We ran r2SCAN on GeRh₅Si₂ (P2/m) and found that its rigidity modulus is 74 GPa and its E is 197 GPa.

We ran r²SCAN+rVV10 on As₂BaO₈Ti (C2/m) and found that its V/N is 14 Å3/atom.

We ran r2SCAN on the (221) surface of Y3Si2 (P4/mbm) and found that its surface energy γ is 1.3 J/m².

When Ga₂LuPd (Cmcm) is calculated with PBEsol, the formation enthalpy is -0.8 eV atom⁻¹.

We ran r²SCAN+rVV10 on Cu4HfTe4 (P-43m) and found that its total magnetic moment per atom is 0.0 μB/atom.

When FePt₃Sb₈ (P2/m) is calculated with r2SCAN, the bulk modulus B is 102 GPa.

We ran r²SCAN+rVV10 on Sm₂Te₃(013) surface (Pnma) (remark: about 1.0 eV more on a face of like energy; 4f levels left out) and found that its electron affinity at the semilocal level is 4.44 eV and its semilocal ionisation potential IP = E_vac − EV is 4.58 eV.

When B₆CrTi₂ (P6/mmm) is calculated with r2SCAN, the rigidity modulus is 235 GPa and the E is 534 GPa.

When PrAsO3 (P21/m) is calculated with DD-r²SCANH (remark: 4f levels left out), the calculated electronic band gap is 4.7 eV.

We ran r2SCAN on Al₄Au₃Zr₂(021) surface (Cmce) and found that its surface energy γ is 1.6 J/m².

We ran r2SCAN on hydrogen at an interstitial site in AlB2-type B₂Zr and found that its change in total magnetization of the cell upon insertion of one H atom is 0.00 μB.

When Pt₂S₃ (R3̄m) is calculated with HSE06, the calculated electronic band gap is 0.0 eV.

When AlCu₅ (C2/m) (slab: large) is calculated with r2SCAN, the H adsorption energy (r2SCAN) is -0.40 eV, the S adsorption energy (r2SCAN) is -1.43 eV and the r²SCAN adsorption energy difference ΔE_H* − ΔE_S* is 1.03 eV.

We ran r2SCAN on CuRh₆Ti₅ (Immm) and found that its formation enthalpy is -0.8 eV atom⁻¹.

We ran an optimally tuned hybrid (PBE-based) on AlCdSbTe (R3m) and found that its tuned short-range exact-exchange mixing parameter is 28.9 % and its Wannier function spread (tuning orbital) is 4.01 Å².

We ran r2SCAN on kesterite-type Cu₂S₄SnZn(101) surface and found that its surface energy γ is 0.5 J/m².